DFT (r2SCAN) gives the (100) surface of CaHfIr (P4/nmm) (11.2 Å film) a mean nearest-neighbour distance of 2.753 Å, a slab thickness between the outermost nuclei of 8.993 Å and a smallest interatomic separation of 2.490 Å.

DFT (r2SCAN) predicts that the VCo₂NiSi₅ (100) surface (#44) (3.7 Å film) has a mean nearest-neighbour distance of 2.246 Å, a slab thickness between the outermost nuclei of 3.382 Å and a smallest interatomic separation of 2.177 Å.

DFT (PBEsol) predicts that the LaFeSi₂ (001) surface (#63) (8.0 Å film) has a mean nearest-neighbour distance of 2.436 Å, a slab thickness between the outermost nuclei of 6.283 Å and a smallest interatomic separation of 2.219 Å.

DFT (r2SCAN) gives the NbV₅W₄ (110) surface (#123) (4.3 Å film) a mean nearest-neighbour distance of 2.503 Å, a slab thickness between the outermost nuclei of 2.119 Å and a smallest interatomic separation of 2.460 Å.